Relaxed structures from a DFT study of these cases:
- a layer of atomic H on the Si-terminated MnP-type RhSi(011) surface; axes b < a < c, 10.1 H atoms/nm²
- subsurface interstitial H under the Si-terminated MnP-type RhSi(011) surface; axes b < a < c
- inward diffusion of H at the Si-terminated MnP-type RhSi(011) surface; axes b < a < c
- outward diffusion of H at the Si-terminated MnP-type RhSi(011) surface; axes b < a < c
- the transition state for diffusion of H into the Si-terminated MnP-type RhSi(011) surface; axes b < a < c

They can include metastable forms, forms that only their symmetry keeps from distorting, and reference structures, such as a clean host or a free molecule. Many lattices were held, and may come from another functional. Learned potentials proposed many of the starting structures, and made any amorphous part.

A slab (8 H, 32 Rh and 32 Si atoms), relaxed in rev-vdW-DF2 with the first 20 atoms held:
72
Lattice="9.0261 0 0 -2.1576 8.7645 0 0 0 23.6" pbc="T T F"
Si 0.008 1.305 5.5
Si 6.682 4.062 5.5
Si 3.442 5.688 5.5
Si 1.09 8.444 5.5
Rh -0.078 3.615 6.226
Rh 4.418 3.594 6.226
Rh -1.174 7.976 6.226
Rh 3.356 7.998 6.226
Rh 2.271 1.739 6.491
Rh 6.801 1.761 6.491
Rh 1.209 6.143 6.491
Rh 5.705 6.121 6.491
Si 4.537 1.292 7.217
Si 2.185 4.05 7.217
Si -1.054 5.675 7.217
Si 5.619 8.432 7.217
Si 1.077 0.468 8.293
Si 7.751 3.225 8.293
Si 4.511 4.85 8.293
Si 2.159 7.607 8.293
Rh 5.505 2.734 9.056
Rh 1.017 2.766 9.057
Rh -0.087 7.116 9.056
Rh 4.451 7.148 9.057
Rh 3.35 0.879 9.282
Rh 7.895 0.92 9.282
Rh 2.303 5.302 9.282
Rh 6.784 5.261 9.282
Si 5.628 0.452 10.002
Si 3.261 3.192 10.002
Si 0.036 4.834 10.002
Si 6.696 7.574 10.002
Si -0.226 2.399 11.096
Si 5.564 4.029 11.096
Si 3.208 6.781 11.096
Si -0.028 8.411 11.096
Rh 6.542 1.924 11.825
Rh 2.051 1.952 11.825
Rh 0.95 6.306 11.825
Rh 5.485 6.334 11.825
Rh 4.381 0.076 12.017
Rh 8.92 0.11 12.017
Rh 3.328 4.492 12.017
Rh 7.815 4.458 12.017
Si 4.311 2.387 12.751
Si 1.068 4.008 12.752
Si -1.281 6.769 12.751
Si 4.502 8.39 12.752
Si 0.893 1.534 13.965
Si 6.672 3.148 13.964
Si 4.328 5.916 13.965
Si 1.08 7.53 13.965
Rh 3.161 1.08 14.524
Rh 7.654 1.054 14.523
Rh 2.063 5.437 14.523
Rh 6.596 5.462 14.524
Rh -0.101 3.598 14.7
Rh 4.43 3.62 14.7
Rh -1.162 8.002 14.7
Rh 3.333 7.98 14.7
Si 5.401 1.51 15.543
Si 2.181 3.159 15.543
Si -0.191 5.892 15.543
Si 5.616 7.542 15.543
H 2.911 0.765 16.068
H 7.901 1.373 16.067
H 6.345 5.147 16.068
H 2.309 5.756 16.067
H 5.488 1.664 17.036
H 2.053 3.038 17.037
H -0.104 6.047 17.036
H 5.487 7.42 17.037

A slab (8 H, 32 Rh and 32 Si atoms), relaxed in rev-vdW-DF2 with the first 20 atoms held:
72
Lattice="9.0261 0 0 -2.1576 8.7645 0 0 0 23.6" pbc="T T F"
Si 0.008 1.305 5.5
Si 6.682 4.062 5.5
Si 3.442 5.688 5.5
Si 1.09 8.444 5.5
Rh -0.078 3.615 6.226
Rh 4.418 3.594 6.226
Rh -1.174 7.976 6.226
Rh 3.356 7.998 6.226
Rh 2.271 1.739 6.491
Rh 6.801 1.761 6.491
Rh 1.209 6.143 6.491
Rh 5.705 6.121 6.491
Si 4.537 1.292 7.217
Si 2.185 4.05 7.217
Si -1.054 5.675 7.217
Si 5.619 8.432 7.217
Si 1.077 0.468 8.293
Si 7.751 3.225 8.293
Si 4.511 4.85 8.293
Si 2.159 7.607 8.293
Rh 1.024 2.769 9.035
Rh 5.5 2.734 9.058
Rh -0.085 7.115 9.054
Rh 4.453 7.148 9.06
Rh 3.348 0.88 9.29
Rh 7.9 0.921 9.285
Rh 2.305 5.301 9.287
Rh 6.784 5.258 9.281
Si 5.627 0.447 10.005
Si 3.256 3.187 10.023
Si 0.037 4.843 10.008
Si 6.699 7.564 9.993
Si -0.189 2.425 11.051
Si 5.564 4.03 11.101
Si 3.214 6.767 11.099
Si -0.004 8.395 11.1
Rh 6.544 1.934 11.804
Rh 0.963 6.297 11.844
Rh 5.49 6.325 11.842
Rh 2.051 1.93 11.878
Rh 4.4 0.07 12.037
Rh 8.943 0.086 11.996
Rh 7.825 4.45 12.027
Rh 3.334 4.477 12.04
H 8.016 1.447 12.816
Si 4.323 2.381 12.781
Si 1.068 3.988 12.786
Si -1.266 6.759 12.772
Si 4.493 8.344 12.784
Si 6.69 3.127 14.042
Si 4.347 5.902 13.992
Si 1.097 7.523 13.984
Si 0.928 1.53 14.082
Rh 7.648 0.975 14.489
Rh 6.614 5.452 14.547
Rh 3.201 1.069 14.574
Rh 2.08 5.428 14.551
Rh -0.086 3.6 14.744
Rh 4.442 3.615 14.728
Rh -1.147 7.988 14.73
Rh 3.349 7.954 14.749
Si 5.449 1.498 15.587
Si 2.202 3.165 15.592
Si -0.168 5.892 15.572
Si 5.638 7.526 15.594
H 3.027 0.765 16.127
H 6.379 5.157 16.095
H 2.336 5.768 16.089
H 5.545 1.683 17.078
H 2.077 3.041 17.085
H -0.082 6.049 17.065
H 5.507 7.364 17.085

A slab (8 H, 32 Rh and 32 Si atoms), relaxed in rev-vdW-DF2 with the first 20 atoms held:
72
Lattice="9.0261 0 0 -2.1576 8.7645 0 0 0 23.6" pbc="T T F"
Si 0.008 1.305 5.5
Si 6.682 4.062 5.5
Si 3.442 5.688 5.5
Si 1.09 8.444 5.5
Rh -0.078 3.615 6.226
Rh 4.418 3.594 6.226
Rh -1.174 7.976 6.226
Rh 3.356 7.998 6.226
Rh 2.271 1.739 6.491
Rh 6.801 1.761 6.491
Rh 1.209 6.143 6.491
Rh 5.705 6.121 6.491
Si 4.537 1.292 7.217
Si 2.185 4.05 7.217
Si -1.054 5.675 7.217
Si 5.619 8.432 7.217
Si 1.077 0.468 8.293
Si 7.751 3.225 8.293
Si 4.511 4.85 8.293
Si 2.159 7.607 8.293
Rh 5.494 2.741 9.034
Rh 1.021 2.767 9.056
Rh -0.086 7.117 9.068
Rh 4.457 7.145 9.056
Rh 3.347 0.878 9.286
Rh 7.895 0.922 9.258
Rh 2.307 5.302 9.288
Rh 6.787 5.266 9.284
Si 5.624 0.431 9.978
Si 3.258 3.188 10.012
Si 0.037 4.832 10.019
Si 6.7 7.585 10.006
Si -0.201 2.393 11.093
Si 5.572 4.054 11.085
Si 3.235 6.772 11.104
Si 0.009 8.393 11.114
Rh 6.519 1.934 11.685
Rh 0.977 6.293 11.846
Rh 2.066 1.931 11.863
Rh 5.516 6.333 11.854
Rh 4.428 0.061 12.039
Rh 8.946 0.102 12.023
Rh 7.834 4.439 12.047
Rh 3.349 4.484 12.027
Si 4.342 2.38 12.747
Si 1.088 3.99 12.776
Si -1.246 6.767 12.791
Si 4.547 8.371 12.805
H 7.007 1.567 13.279
Si 0.944 1.497 14.039
Si 4.385 5.899 13.991
Si 1.142 7.513 13.981
Si 6.749 3.146 14.102
Rh 2.126 5.412 14.544
Rh 3.227 1.062 14.553
Rh 6.651 5.455 14.575
Rh 7.739 0.952 14.683
Rh -0.034 3.581 14.75
Rh 4.482 3.598 14.697
Rh -1.093 7.967 14.767
Rh 3.396 7.953 14.758
Si 5.449 1.495 15.595
Si 2.244 3.138 15.576
Si -0.105 5.875 15.576
Si 5.677 7.473 15.632
H 2.987 0.747 16.098
H 6.43 5.172 16.126
H 2.381 5.73 16.086
H 5.528 1.718 17.083
H 2.142 3.026 17.072
H -0.012 6.032 17.069
H 5.533 7.318 17.124

A slab (8 H, 32 Rh and 32 Si atoms), relaxed in rev-vdW-DF2 with the first 20 atoms held:
72
Lattice="9.0261 0 0 -2.1576 8.7645 0 0 0 23.6" pbc="T T F"
Si 0.008 1.305 5.5
Si 6.682 4.062 5.5
Si 3.442 5.688 5.5
Si 1.09 8.444 5.5
Rh -0.078 3.615 6.226
Rh 4.418 3.594 6.226
Rh -1.174 7.976 6.226
Rh 3.356 7.998 6.226
Rh 2.271 1.739 6.491
Rh 6.801 1.761 6.491
Rh 1.209 6.143 6.491
Rh 5.705 6.121 6.491
Si 4.537 1.292 7.217
Si 2.185 4.05 7.217
Si -1.054 5.675 7.217
Si 5.619 8.432 7.217
Si 1.077 0.468 8.293
Si 7.751 3.225 8.293
Si 4.511 4.85 8.293
Si 2.159 7.607 8.293
Rh -0.083 7.109 9.044
Rh 5.5 2.735 9.06
Rh 1.021 2.767 9.061
Rh 4.449 7.147 9.065
Rh 3.348 0.881 9.289
Rh 7.891 0.924 9.26
Rh 2.305 5.302 9.294
Rh 6.785 5.257 9.281
Si 5.628 0.448 10.006
Si 3.258 3.191 10.024
Si 0.037 4.835 10.012
Si 6.7 7.565 9.972
Si -0.209 2.406 11.096
Si 5.565 4.04 11.101
Si 3.218 6.779 11.115
Si 0.009 8.399 11.07
Rh 6.536 1.93 11.78
Rh 5.5 6.339 11.845
Rh 8.938 0.112 11.948
Rh 2.053 1.946 11.877
Rh 0.953 6.306 11.857
Rh 4.392 0.071 12.041
Rh 7.829 4.436 12.036
Rh 3.341 4.491 12.037
Si 4.33 2.382 12.776
Si 1.083 4.002 12.782
Si -1.275 6.712 12.784
Si 4.532 8.425 12.773
H -1.166 8.586 13.231
Si 6.719 3.116 13.993
Si 4.368 5.921 13.993
Si 1.119 7.527 13.994
Si 0.93 1.589 14.126
Rh 7.687 0.982 14.481
Rh 3.209 1.087 14.589
Rh 2.105 5.434 14.556
Rh 6.628 5.459 14.569
Rh -0.086 3.622 14.74
Rh 4.473 3.621 14.718
Rh 3.359 7.981 14.721
Rh -1.116 7.989 14.82
Si 5.485 1.511 15.568
Si 2.233 3.192 15.601
Si -0.134 5.875 15.595
Si 5.618 7.555 15.605
H 3.073 0.804 16.147
H 6.39 5.168 16.119
H 2.361 5.767 16.094
H 5.602 1.7 17.057
H 2.102 3.063 17.092
H -0.052 6.064 17.085
H 5.456 7.37 17.091

A slab (8 H, 32 Rh and 32 Si atoms), relaxed in rev-vdW-DF2 with the first 20 atoms held:
72
Lattice="9.0261 0 0 -2.1576 8.7645 0 0 0 23.6" pbc="T T F"
Si 0.008 1.305 5.5
Si 6.682 4.062 5.5
Si 3.442 5.688 5.5
Si 1.09 8.444 5.5
Rh -0.078 3.615 6.226
Rh 4.418 3.594 6.226
Rh -1.174 7.976 6.226
Rh 3.356 7.998 6.226
Rh 2.271 1.739 6.491
Rh 6.801 1.761 6.491
Rh 1.209 6.143 6.491
Rh 5.705 6.121 6.491
Si 4.537 1.292 7.217
Si 2.185 4.05 7.217
Si -1.054 5.675 7.217
Si 5.619 8.432 7.217
Si 1.077 0.468 8.293
Si 7.751 3.225 8.293
Si 4.511 4.85 8.293
Si 2.159 7.607 8.293
Rh 0.99 2.791 8.95
Rh 5.517 2.721 9.062
Rh -0.077 7.115 9.07
Rh 4.454 7.145 9.075
Rh 3.351 0.885 9.311
Rh 7.911 0.911 9.302
Rh 2.31 5.285 9.297
Rh 6.79 5.254 9.284
Si 5.633 0.43 10.041
Si 3.33 3.214 10.025
Si 0.036 4.831 10.03
Si 6.711 7.562 10.022
H 1.486 2.405 10.516
Si -0.227 2.344 11.149
Si 5.607 4 11.129
Si 3.251 6.737 11.133
Si 0.033 8.356 11.139
Rh 6.546 1.892 11.831
Rh 0.994 6.253 11.872
Rh 5.531 6.295 11.863
Rh 8.98 0.067 12.035
Rh 2.132 1.868 12.008
Rh 4.435 0.017 12.09
Rh 3.376 4.434 12.074
Rh 7.871 4.399 12.06
Si 4.375 2.335 12.845
Si 1.11 3.951 12.825
Si -1.233 6.722 12.805
Si 4.57 8.369 12.82
Si 6.741 3.045 14.044
Si 4.393 5.856 14.012
Si 1.141 7.474 14.024
Si 0.949 1.453 14.116
Rh 7.706 0.913 14.545
Rh 3.247 1.014 14.649
Rh 2.124 5.373 14.58
Rh 6.658 5.388 14.566
Rh -0.048 3.533 14.77
Rh 4.494 3.564 14.781
Rh -1.099 7.92 14.777
Rh 3.395 7.903 14.768
Si 5.5 1.442 15.626
Si 2.237 3.101 15.63
Si -0.125 5.819 15.605
Si 5.675 7.467 15.62
H 6.417 5.078 16.11
H 2.37 5.712 16.121
H 3.055 0.724 16.205
H 5.641 1.646 17.111
H 2.111 3.014 17.125
H -0.044 5.965 17.099
H 5.551 7.293 17.111

A slab (8 H, 32 Rh and 32 Si atoms), relaxed in rev-vdW-DF2 with the first 20 atoms held:
72
Lattice="9.0261 0 0 -2.1576 8.7645 0 0 0 23.6" pbc="T T F"
Si 0.008 1.305 5.5
Si 6.682 4.062 5.5
Si 3.442 5.688 5.5
Si 1.09 8.444 5.5
Rh -0.078 3.615 6.226
Rh 4.418 3.594 6.226
Rh -1.174 7.976 6.226
Rh 3.356 7.998 6.226
Rh 2.271 1.739 6.491
Rh 6.801 1.761 6.491
Rh 1.209 6.143 6.491
Rh 5.705 6.121 6.491
Si 4.537 1.292 7.217
Si 2.185 4.05 7.217
Si -1.054 5.675 7.217
Si 5.619 8.432 7.217
Si 1.077 0.468 8.293
Si 7.751 3.225 8.293
Si 4.511 4.85 8.293
Si 2.159 7.607 8.293
Rh 5.49 2.742 9.074
Rh 1.032 2.768 9.066
Rh -0.092 7.111 9.062
Rh 4.456 7.147 9.079
Rh 2.271 5.337 9.219
Rh 3.362 0.851 9.294
Rh 7.906 0.924 9.29
Rh 6.785 5.252 9.294
Si 5.642 0.455 10.026
Si 3.258 3.122 10.034
Si 0.034 4.831 10.026
Si 6.71 7.568 10.019
H 3.271 4.883 10.541
Si -0.168 2.381 11.125
Si 5.625 4.008 11.141
Si 0.027 8.38 11.122
Si 3.273 6.83 11.16
Rh 6.581 1.912 11.826
Rh 2.104 1.93 11.887
Rh 1.017 6.277 11.86
Rh 5.525 6.319 11.881
Rh 8.988 0.085 12.028
Rh 4.432 0.059 12.073
Rh 7.869 4.438 12.058
Rh 3.415 4.449 12.163
Si 4.387 2.346 12.835
Si 1.111 3.978 12.814
Si -1.229 6.747 12.798
Si 4.579 8.405 12.83
Si 0.948 1.484 14.048
Si 6.748 3.071 14.038
Si 1.151 7.486 14.017
Si 4.402 5.88 14.053
Rh 7.715 0.94 14.545
Rh 3.235 1.039 14.595
Rh 2.133 5.39 14.598
Rh 6.665 5.414 14.575
Rh -0.043 3.557 14.757
Rh 4.504 3.571 14.789
Rh 3.397 7.932 14.769
Rh -1.09 7.951 14.759
Si 5.501 1.462 15.612
Si 2.234 3.108 15.611
Si -0.118 5.848 15.599
Si 5.691 7.504 15.627
H 3.015 0.739 16.144
H 6.444 5.108 16.121
H 2.357 5.718 16.142
H 5.599 1.631 17.105
H 2.099 2.987 17.104
H -0.043 5.999 17.093
H 5.559 7.331 17.117

A slab (8 H, 32 Rh and 32 Si atoms), relaxed in rev-vdW-DF2 with the first 20 atoms held:
72
Lattice="9.0261 0 0 -2.1576 8.7645 0 0 0 23.6" pbc="T T F"
Si 0.008 1.305 5.5
Si 6.682 4.062 5.5
Si 3.442 5.688 5.5
Si 1.09 8.444 5.5
Rh -0.078 3.615 6.226
Rh 4.418 3.594 6.226
Rh -1.174 7.976 6.226
Rh 3.356 7.998 6.226
Rh 2.271 1.739 6.491
Rh 6.801 1.761 6.491
Rh 1.209 6.143 6.491
Rh 5.705 6.121 6.491
Si 4.537 1.292 7.217
Si 2.185 4.05 7.217
Si -1.054 5.675 7.217
Si 5.619 8.432 7.217
Si 1.077 0.468 8.293
Si 7.751 3.225 8.293
Si 4.511 4.85 8.293
Si 2.159 7.607 8.293
Rh 5.499 2.731 9.057
Rh 1.024 2.762 9.069
Rh -0.087 7.116 9.06
Rh 4.456 7.141 9.065
Rh 3.354 0.882 9.288
Rh 7.904 0.917 9.284
Rh 2.289 5.315 9.278
Rh 6.787 5.251 9.288
Si 5.657 0.431 10.011
Si 3.256 3.243 9.98
Si 0.032 4.825 10.026
Si 6.691 7.56 10.004
H 3.591 1.317 11.049
Si -0.212 2.378 11.115
Si 5.573 4.008 11.114
Si 3.233 6.75 11.119
Si -0.052 8.324 11.125
Rh 6.539 1.912 11.816
Rh 2.066 1.915 11.87
Rh 0.974 6.278 11.861
Rh 5.495 6.309 11.857
Rh 8.946 0.078 12.016
Rh 3.345 4.449 12.047
Rh 7.832 4.429 12.046
Rh 4.41 0.049 12.058
Si 1.082 3.978 12.789
Si -1.271 6.735 12.807
Si 4.543 8.391 12.807
Si 4.364 2.391 12.852
Si 0.906 1.478 14.034
Si 6.712 3.074 14.034
Si 4.363 5.879 14.006
Si 1.106 7.492 14.013
Rh 7.674 0.941 14.52
Rh 3.199 1.049 14.576
Rh 2.097 5.396 14.561
Rh 6.624 5.413 14.57
Rh -0.077 3.56 14.731
Rh 3.36 7.929 14.749
Rh 4.46 3.592 14.789
Rh -1.131 7.953 14.762
Si 5.464 1.462 15.598
Si 2.191 3.116 15.589
Si -0.156 5.843 15.589
Si 5.642 7.505 15.61
H 2.978 0.741 16.125
H 6.386 5.111 16.117
H 2.35 5.722 16.102
H 5.562 1.64 17.091
H 2.051 2.986 17.081
H -0.062 5.988 17.082
H 5.503 7.333 17.1

A slab (8 H, 32 Rh and 32 Si atoms), relaxed in rev-vdW-DF2 with the first 20 atoms held:
72
Lattice="9.0261 0 0 -2.1576 8.7645 0 0 0 23.6" pbc="T T F"
Si 0.008 1.305 5.5
Si 6.682 4.062 5.5
Si 3.442 5.688 5.5
Si 1.09 8.444 5.5
Rh -0.078 3.615 6.226
Rh 4.418 3.594 6.226
Rh -1.174 7.976 6.226
Rh 3.356 7.998 6.226
Rh 2.271 1.739 6.491
Rh 6.801 1.761 6.491
Rh 1.209 6.143 6.491
Rh 5.705 6.121 6.491
Si 4.537 1.292 7.217
Si 2.185 4.05 7.217
Si -1.054 5.675 7.217
Si 5.619 8.432 7.217
Si 1.077 0.468 8.293
Si 7.751 3.225 8.293
Si 4.511 4.85 8.293
Si 2.159 7.607 8.293
Rh 5.499 2.735 9.05
Rh 1.019 2.766 9.053
Rh -0.085 7.113 9.057
Rh 4.453 7.147 9.062
Rh 3.347 0.879 9.286
Rh 7.895 0.92 9.278
Rh 2.304 5.302 9.286
Rh 6.783 5.261 9.277
Si 5.625 0.446 10.002
Si 3.259 3.191 10.008
Si 0.036 4.835 10.006
Si 6.701 7.571 9.996
Si -0.216 2.395 11.085
Si 5.566 4.039 11.089
Si 3.218 6.776 11.105
Si -0.008 8.4 11.098
Rh 6.522 1.936 11.779
Rh 0.961 6.302 11.843
Rh 5.493 6.331 11.837
Rh 2.059 1.939 11.854
Rh 4.398 0.067 12.036
Rh 8.942 0.096 11.995
Rh 3.339 4.484 12.028
Rh 7.823 4.455 12.02
Si 1.086 4.008 12.748
Si 4.317 2.379 12.767
Si -1.271 6.766 12.771
Si 4.526 8.404 12.763
H 8.387 2.304 13.726
Si 0.988 1.461 14.009
Si 6.624 3.119 13.983
Si 4.35 5.903 13.978
Si 1.105 7.513 13.988
Rh 7.65 0.962 14.498
Rh 6.62 5.432 14.549
Rh 3.225 1.052 14.593
Rh 2.084 5.42 14.554
Rh -0.071 3.598 14.718
Rh 4.424 3.612 14.726
Rh -1.152 7.971 14.745
Rh 3.365 7.956 14.727
Si 5.454 1.496 15.59
Si 2.194 3.139 15.58
Si -0.164 5.889 15.577
Si 5.63 7.504 15.594
H 3.086 0.747 16.147
H 6.398 5.142 16.098
H 2.348 5.738 16.094
H 5.566 1.701 17.076
H 2.042 3.011 17.07
H -0.08 6.027 17.072
H 5.494 7.336 17.085

A slab (8 H, 32 Rh and 32 Si atoms), relaxed in rev-vdW-DF2 with the first 20 atoms held:
72
Lattice="9.0261 0 0 -2.1576 8.7645 0 0 0 23.6" pbc="T T F"
Si 0.008 1.305 5.5
Si 6.682 4.062 5.5
Si 3.442 5.688 5.5
Si 1.09 8.444 5.5
Rh -0.078 3.615 6.226
Rh 4.418 3.594 6.226
Rh -1.174 7.976 6.226
Rh 3.356 7.998 6.226
Rh 2.271 1.739 6.491
Rh 6.801 1.761 6.491
Rh 1.209 6.143 6.491
Rh 5.705 6.121 6.491
Si 4.537 1.292 7.217
Si 2.185 4.05 7.217
Si -1.054 5.675 7.217
Si 5.619 8.432 7.217
Si 1.077 0.468 8.293
Si 7.751 3.225 8.293
Si 4.511 4.85 8.293
Si 2.159 7.607 8.293
Rh 5.499 2.737 9.053
Rh 1.02 2.766 9.06
Rh -0.084 7.112 9.058
Rh 4.452 7.148 9.058
Rh 3.346 0.88 9.285
Rh 7.891 0.926 9.263
Rh 2.305 5.301 9.287
Rh 6.786 5.26 9.282
Si 5.627 0.45 9.993
Si 3.258 3.189 10.015
Si 0.037 4.829 10.008
Si 6.698 7.574 9.982
Si -0.209 2.393 11.104
Si 5.568 4.042 11.097
Si 3.22 6.774 11.1
Si -0.009 8.399 11.097
Rh 6.537 1.931 11.776
Rh 0.968 6.296 11.837
Rh 5.491 6.339 11.84
Rh 2.057 1.939 11.868
Rh 4.386 0.076 12.023
Rh 8.942 0.087 11.975
Rh 7.828 4.447 12.031
Rh 3.342 4.484 12.03
Si 4.484 8.423 12.748
Si 4.335 2.383 12.766
Si 1.08 4 12.77
Si -1.248 6.748 12.761
H 6.424 8.413 13.841
Si 6.712 3.109 13.989
Si 4.365 5.915 13.975
Si 1.119 7.528 13.975
Si 0.95 1.567 14.053
Rh 7.687 0.971 14.501
Rh 2.095 5.434 14.541
Rh 3.209 1.075 14.564
Rh 6.626 5.449 14.558
Rh -0.081 3.599 14.727
Rh 4.46 3.618 14.709
Rh 3.373 7.967 14.736
Rh -1.131 7.983 14.753
Si 5.473 1.512 15.568
Si 2.222 3.175 15.582
Si -0.148 5.878 15.574
Si 5.612 7.486 15.652
H 3.04 0.777 16.119
H 6.384 5.113 16.098
H 2.357 5.777 16.077
H 5.575 1.706 17.058
H 2.09 3.053 17.074
H -0.054 6.043 17.065
H 5.506 7.334 17.144

A slab (8 H, 32 Rh and 32 Si atoms), relaxed in rev-vdW-DF2 with the first 20 atoms held:
72
Lattice="9.0261 0 0 -2.1576 8.7645 0 0 0 23.6" pbc="T T F"
Si 0.008 1.305 5.5
Si 6.682 4.062 5.5
Si 3.442 5.688 5.5
Si 1.09 8.444 5.5
Rh -0.078 3.615 6.226
Rh 4.418 3.594 6.226
Rh -1.174 7.976 6.226
Rh 3.356 7.998 6.226
Rh 2.271 1.739 6.491
Rh 6.801 1.761 6.491
Rh 1.209 6.143 6.491
Rh 5.705 6.121 6.491
Si 4.537 1.292 7.217
Si 2.185 4.05 7.217
Si -1.054 5.675 7.217
Si 5.619 8.432 7.217
Si 1.077 0.468 8.293
Si 7.751 3.225 8.293
Si 4.511 4.85 8.293
Si 2.159 7.607 8.293
Rh 5.504 2.734 9.055
Rh 1.017 2.766 9.056
Rh -0.087 7.116 9.056
Rh 4.451 7.148 9.056
Rh 3.349 0.879 9.282
Rh 7.895 0.92 9.281
Rh 2.303 5.302 9.282
Rh 6.784 5.261 9.281
Si 5.627 0.452 10
Si 3.262 3.192 10.001
Si 0.035 4.834 10.001
Si 6.696 7.574 10
Si -0.226 2.398 11.096
Si 5.564 4.027 11.095
Si 3.208 6.781 11.095
Si -0.027 8.41 11.095
Rh 6.543 1.924 11.825
Rh 2.05 1.952 11.825
Rh 0.951 6.307 11.824
Rh 5.485 6.334 11.824
Rh 4.381 0.076 12.017
Rh 8.921 0.109 12.016
Rh 3.329 4.492 12.017
Rh 7.815 4.458 12.017
Si -1.282 6.768 12.75
Si 4.503 8.391 12.749
Si 4.31 2.386 12.75
Si 1.069 4.009 12.75
Si 0.893 1.534 13.964
Si 6.67 3.148 13.964
Si 4.327 5.916 13.962
Si 1.078 7.53 13.963
Rh 3.161 1.08 14.524
Rh 7.654 1.053 14.523
Rh 2.062 5.436 14.524
Rh 6.595 5.463 14.524
Rh -0.103 3.6 14.698
Rh 4.427 3.621 14.698
Rh -1.165 8.002 14.698
Rh 3.332 7.983 14.697
Si 5.402 1.513 15.542
Si 2.178 3.157 15.542
Si -0.19 5.895 15.541
Si 5.611 7.54 15.54
H 2.93 0.768 16.07
H 7.901 1.351 16.068
H 6.364 5.153 16.07
H 2.311 5.735 16.07
H 5.489 1.67 17.034
H 2.046 3.032 17.034
H -0.1 6.052 17.034
H 5.479 7.412 17.033

A slab (8 H, 32 Rh and 32 Si atoms), relaxed in rev-vdW-DF2 with the first 20 atoms held:
72
Lattice="9.0261 0 0 -2.1576 8.7645 0 0 0 23.6" pbc="T T F"
Si 0.008 1.305 5.5
Si 6.682 4.062 5.5
Si 3.442 5.688 5.5
Si 1.09 8.444 5.5
Rh -0.078 3.615 6.226
Rh 4.418 3.594 6.226
Rh -1.174 7.976 6.226
Rh 3.356 7.998 6.226
Rh 2.271 1.739 6.491
Rh 6.801 1.761 6.491
Rh 1.209 6.143 6.491
Rh 5.705 6.121 6.491
Si 4.537 1.292 7.217
Si 2.185 4.05 7.217
Si -1.054 5.675 7.217
Si 5.619 8.432 7.217
Si 1.077 0.468 8.293
Si 7.751 3.225 8.293
Si 4.511 4.85 8.293
Si 2.159 7.607 8.293
Rh 5.503 2.73 9.059
Rh 1.013 2.766 9.061
Rh -0.079 7.11 9.058
Rh 4.455 7.149 9.068
Rh 3.329 0.889 9.275
Rh 7.897 0.909 9.284
Rh 2.314 5.299 9.295
Rh 6.787 5.253 9.286
Si 5.572 0.44 9.978
Si 3.265 3.193 10.026
Si 0.043 4.843 10.016
Si 6.725 7.547 10.002
H 7.492 0.57 11.061
Si -0.15 2.45 11.128
Si 5.585 4.035 11.108
Si 3.248 6.778 11.124
Si 0.025 8.389 11.112
Rh 6.56 1.932 11.809
Rh 2.085 1.93 11.873
Rh 0.987 6.298 11.859
Rh 5.516 6.332 11.867
Rh 8.966 0.09 12.019
Rh 7.847 4.448 12.046
Rh 3.362 4.481 12.047
Rh 4.438 0.067 12.056
Si 4.343 2.377 12.791
Si 1.108 3.998 12.801
Si -1.242 6.755 12.8
Si 4.53 8.371 12.867
Si 0.922 1.494 14.039
Si 6.725 3.087 14.025
Si 4.376 5.891 14.019
Si 1.125 7.507 14.004
Rh 7.685 0.947 14.531
Rh 3.211 1.057 14.573
Rh 2.109 5.409 14.569
Rh 6.639 5.426 14.564
Rh -0.065 3.573 14.735
Rh 4.469 3.593 14.739
Rh 3.365 7.934 14.798
Rh -1.115 7.964 14.761
Si 5.471 1.487 15.59
Si 2.21 3.127 15.586
Si -0.143 5.86 15.589
Si 5.667 7.511 15.623
H 3.002 0.761 16.124
H 6.406 5.115 16.109
H 2.354 5.737 16.111
H 5.571 1.691 17.079
H 2.085 3.014 17.08
H -0.06 6.001 17.084
H 5.543 7.339 17.115

A slab (8 H, 32 Rh and 32 Si atoms), relaxed in rev-vdW-DF2 with the first 20 atoms held:
72
Lattice="9.0261 0 0 -2.1576 8.7645 0 0 0 23.6" pbc="T T F"
Si 0.008 1.305 5.5
Si 6.682 4.062 5.5
Si 3.442 5.688 5.5
Si 1.09 8.444 5.5
Rh -0.078 3.615 6.226
Rh 4.418 3.594 6.226
Rh -1.174 7.976 6.226
Rh 3.356 7.998 6.226
Rh 2.271 1.739 6.491
Rh 6.801 1.761 6.491
Rh 1.209 6.143 6.491
Rh 5.705 6.121 6.491
Si 4.537 1.292 7.217
Si 2.185 4.05 7.217
Si -1.054 5.675 7.217
Si 5.619 8.432 7.217
Si 1.077 0.468 8.293
Si 7.751 3.225 8.293
Si 4.511 4.85 8.293
Si 2.159 7.607 8.293
Rh 5.496 2.735 9.049
Rh 1.015 2.761 9.064
Rh -0.074 7.101 9.056
Rh 4.448 7.146 9.06
Rh 3.339 0.877 9.282
Rh 7.891 0.918 9.272
Rh 2.307 5.295 9.294
Rh 6.785 5.257 9.295
Si 6.738 7.574 9.934
Si 5.613 0.446 9.999
Si 3.254 3.181 10.019
Si 0.039 4.825 10.024
Si -0.215 2.398 11.103
Si 5.563 4.022 11.103
Si 3.21 6.765 11.116
Si -0.001 8.375 11.108
H 5.377 7.992 11.511
Rh 6.529 1.928 11.781
Rh 2.046 1.914 11.868
Rh 0.966 6.284 11.863
Rh 5.488 6.3 11.877
Rh 4.393 0.063 12.034
Rh 8.935 0.082 12.008
Rh 7.824 4.438 12.043
Rh 3.333 4.47 12.039
Si 4.318 2.369 12.775
Si 1.076 3.975 12.783
Si -1.255 6.742 12.801
Si 4.421 8.521 12.938
Si 0.909 1.486 14.043
Si 6.705 3.068 14.008
Si 4.352 5.892 14.02
Si 1.112 7.497 14.008
Rh 7.686 0.94 14.596
Rh 3.196 1.046 14.569
Rh 2.087 5.394 14.56
Rh 6.617 5.413 14.561
Rh -0.088 3.562 14.728
Rh 4.448 3.584 14.724
Rh 3.349 7.92 14.844
Rh -1.13 7.952 14.758
Si 5.447 1.495 15.603
Si 2.194 3.121 15.58
Si -0.163 5.844 15.58
Si 5.663 7.484 15.635
H 2.984 0.741 16.118
H 6.374 5.083 16.102
H 2.333 5.706 16.105
H 5.542 1.715 17.091
H 2.073 3.002 17.073
H -0.075 5.992 17.074
H 5.546 7.317 17.127
